transition-state theory on HSE06-D3(BJ)//r²SCAN+rVV10 predicts that PCl3 adsorbed on clean p(2×2)-reconstructed Si₀.₅Ge₀.₅(100) surface with asymmetric dimers (1.22 nm² periodic slab model) (remark: not checked against measurements; one random arrangement of the alloy) has an Arrhenius activation energy of molecular desorption at 250 °C of 1.16 eV, a log10 of the first-order rate constant for molecular desorption in s⁻¹ at 150 °C of 3.1, a log10 of the first-order rate constant for molecular desorption in s⁻¹ at 250 °C of 5.7, a log10 of the first-order rate constant for molecular desorption in s⁻¹ at 350 °C of 7.5 and a log10 of the first-order rate constant for molecular desorption in s⁻¹ at 450 °C of 8.8.

transition-state theory on r²SCAN+rVV10 gives the etch step (*Si)2(*SiH)CH + HCl(g) → (*Si)2CH2 + *SiHCl (HCl breaking the C-Si dimer bond; C in place of the reacting Si atom) on H/Si(100)-(2×1) with H-Si-Si-H dimers (lateral cell size: 1.18 nm²) (remark: this method missed its lab check on barriers) a base-10 logarithm of the reaction rate in s⁻¹ per unoccupied site, starting from the gaseous reactant at 1 Torr and 25 °C of -21.1, a base-10 logarithm of the reaction rate in s⁻¹ per unoccupied site, starting from the gaseous reactant at 1 Torr and 250 °C of -10.7, a base-10 logarithm of the reaction rate in s⁻¹ per unoccupied site, starting from the gaseous reactant at 1 Torr and 600 °C of -5.0, a log10 of the forward rate constant (s⁻¹) at 25 °C, starting from the adsorbed reactant of -15.5 and a log10 of the forward rate constant (s⁻¹) at 250 °C, starting from the adsorbed reactant of -3.6.

PBE0-D3(BJ)/SMD//B3LYP-D4 with no outer waters gives the aqueous conversion of [Cu(C7H6N2)(H2O)2]⁺ (distorted T-shaped, singlet, ligand bound by 1 ring N, protonated at ring N) to [Cu(C7H6N2)(H2O)]⁺ (linear, singlet, ligand bound by 1 ring N, protonated at ring N) (balanced by liquid water; ligand, in any protonation state: benzimidazole) (remark: not checked against measurements) a standard ΔG at 25 °C of -3.6 kJ mol⁻¹.

r²SCAN+rVV10 gives initially bare TiN(100), after adsorbing 1.4 H per nm² (0.71 nm² cell) a n_bb,broken per simulation cell of 0.0.

transition-state theory with Eckart tunneling on PBE0-D3(BJ)//ωB97X-D3(BJ) gives the gas-phase reaction HfCp2Cl2 + Si(OH)3(Si(OH)3) → Hf(Si(OH)3)Cp2Cl + SiCl(OH)3 (second reactant: a molecular model of an oxygen vacancy, which is an Si-Si bond; surface modeled: silica) (remark: not checked against measurements; another of the model's groups binds in the highest saddle, which may lie too low) a log10(k_∞/cm³ molecule⁻¹ s⁻¹) at 100 °C of -33.6, a log10(k_∞/cm³ molecule⁻¹ s⁻¹) at 200 °C of -30.2, a log10(k_∞/cm³ molecule⁻¹ s⁻¹) at 300 °C of -28.1 and a log10(k_∞/cm³ molecule⁻¹ s⁻¹) at 400 °C of -26.5.

r²SCAN molecular dynamics gives one impact of a neutral 25 eV Ar atom on pristine monoclinic HfO₂(-111) (incident at 90° to the surface plane, undeflected path 0.80 Å from O and 1.59 Å from Hf, respectively 1.2 and 1.2 Å beneath the highest host atom, depth positive below that atom, target temperature 0 K) (remark: one trajectory, not a mean) a depth of the projectile at t = 36.4 fs of 0.35 Å, a depth of the projectile at t = 52.4 fs of 0.56 Å, a depth of the projectile at t = 101 fs of -0.40 Å, a depth of the projectile at t = 131 fs of -1.52 Å, a depth of the projectile at t = 146 fs of -2.09 Å and a depth of the projectile at t = 176 fs of -3.22 Å.

HSE06-D3(BJ)//r²SCAN+rVV10 predicts that the reaction [C4H9O3P]H* + Ru(EtCp)2 → [C4H9O3P]Ru(EtCp)* + EtCpH (Ru(EtCp)2 = bis(ethylcyclopentadienyl)ruthenium) at a full inhibitor layer of butylphosphonic acid (bound by BuPO3H2 + OH* → PC4H10O3* + H2O; 3.4 per nm²) on amorphous TiO2 with 4.1 OH per nm² (1.46 nm² cell) (remark: not checked against measurements; one patch of a glass that a learned potential made) has an energy of the transition state with respect to the separated reactants of 2.02 eV, an activation energy from the adsorbed state of 2.93 eV, a reaction energy before product desorption, relative to the separated reactants of 0.59 eV and an E(separated products) − E(separated reactants) of 1.76 eV.

ωB97M-V/SMD//B3LYP-D4 with no outer waters predicts that the aqueous conversion of [Ga(C6H4O2)(H2O)4]⁺ (octahedral, singlet, ligand bound by 2 phenolic O) to [Ga(C6H5O2)(OH)(H2O)4]⁺ (octahedral, singlet, ligand bound by 1 phenolic O, protonated at phenolic O) (balanced by liquid water; ligand, in any protonation state: catecholate) (remark: not checked against measurements) has a standard ΔG at 25 °C of 29.8 kJ mol⁻¹.

r²SCAN with semicore states gives an O atom (bonded to 2 In and 1 Zn at 1.93 to 2.24 Å) in amorphous indium zinc oxide with an atomic In:Zn ratio of 2:1 (no defects, quench #2) (remark: such values missed their lab check; a learned potential made the glass) a C_Q (e²qQ/h) of ¹⁷O of 5.29 MHz.

rev-vdW-DF2//r²SCAN+rVV10 gives the reaction [C4H8O]H* + Ru(EtCp)2 → [C4H8O]Ru(EtCp)* + EtCpH (Ru(EtCp)2 = bis(ethylcyclopentadienyl)ruthenium) at a full inhibitor layer of butanal (bound by butanal + H* → C4H9O*; 3.0 per nm²) on hydroxylated m-ZrO₂(-111) slab carrying 4.5 bridging OH per nm² (1.33 nm² periodic slab model) (remark: not checked against measurements; the separated products may be too high) an E(separated products) − E(separated reactants) of 1.53 eV.

harmonic transition-state theory on RPBE//rev-vdW-DF2 predicts that the reaction BBB* → B2* + B* on Al/Ni-terminated NiAl(110) (remark: the saddle has no imaginary mode on a rigid slab; the surface itself rearranges) has a base-10 logarithm of the forward reaction rate constant in s⁻¹ at 200 °C of -2.2, a base-10 logarithm of the forward reaction rate constant in s⁻¹ at 300 °C of 0.4 and a base-10 logarithm of the forward reaction rate constant in s⁻¹ at 400 °C of 2.2.

ωB97M-V//ωB97X-D3(BJ) predicts that the gas-phase dissociation CF3OCF=CF2 → CF3O + C2F3 (parent molecule: perfluoro(methyl vinyl ether)) (remark: not checked against measurements) has a bond dissociation energy D_0 of 4.81 eV.